First-principles data

Crystal, Case, Method, Remark, Infrared band strength per cell for out-of-plane polarisation [km/mol]
"hydroxylated α-cristobalite SiO2(101) (single silanols, 4.9 OH/nm²)", "band of the torsion of OH bonded to Si (mixed with the Mo-C stretch of C bonded to Mo and O; one mode per cell) at the reacting site after the step Mo(CO)6 → Mo(CO)5* + CO, A_cell = 1.6 nm²", DFT-PBEsol, "not checked against measurements; the product may have lower forms; less sure, as it couples to atoms that were held", 0.2